orthorhombic AlSc₂Zn₂ in Cmmm, (111) face; r²SCAN; γ_surf: 1.28 J/m²
4H-silicon carbide in P6₃mc, Niᵢ center; the study of a defect in DD-RSH-CAM (with r2SCAN's lattice and size correction); EC − ED (DD-RSH-CAM): 1.65 eV
hexagonal Bi₅La₃Mg in P6₃/mcm; GGA-PBEsol; volume per atom: 29.5 Å^3/atom
tetragonal Mg₂Zr in I4/mmm; r²SCAN; bulk elastic modulus: 57 GPa
trigonal As₂CaZn₂ in P-3m1; r2SCAN+rVV10; net magnetization: 0.00 μ_B/atom
Sr2AlNbO6 in Fm-3m, (100) surface; r²SCAN (remark: from the mean of two faces 2.1 eV apart; about 1.5 eV more on a face of like energy); semi-local DFT electron affinity (EA): 1.65 eV; semilocal ionisation potential IP = E_vac − EV: 5.24 eV
CsCdAuS2 in Cmme; r²SCAN; density: 5.84 g/cm^3; energy relative to competing phases: -12 meV/atom; cohesive energy Ec: 3.09 eV per atom
orthorhombic CeHfNi₂ in Amm2; r²SCAN; density: 10.17 g/cm^3; energy relative to competing phases: 116 meV/atom; cohesive energy Ec: 5.24 eV per atom; total DOS at the Fermi energy: 0.80 per eV per atom
monoclinic tristrontium magnesium disilicate (Sr₃MgSi₂O₈) in C2/c, (310) face; r²SCAN; ionization potential: 6.03 eV
monoclinic C₁₅LiNb₃Zr₁₅ in C2/m, no spin; r²SCAN; volume per atom: 13.7 Å^3/atom
Zn8Sn15GeO40 in Cm; r2SCANh; volume per atom: 12.8 Å^3/atom
monoclinic AlCo₃Si₅ in C2/c; r²SCAN; net magnetization: 0.00 μ_B/atom
CePd5As in R-3, (01-18) surface; r²SCAN; γ_surf: 1.31 J/m²
orthorhombic Mn₃Pd₅ in Cmmm; r²SCAN; shear modulus: 63 GPa; E: 167 GPa
LiLa2IrO6 in P21/c; r²SCAN; theoretical bandgap energy: 0.19 eV
orthorhombic B₄Ta₃Zr in Pmm2; r²SCAN; volume per atom: 11.8 Å^3/atom